When EtOH adsorbed on bare TiC(100) (coverage 0.82 per nm², intact) is calculated with rev-vdW-DF2, the shortest bond from adsorbate O to surface Ti is 2.26 Å.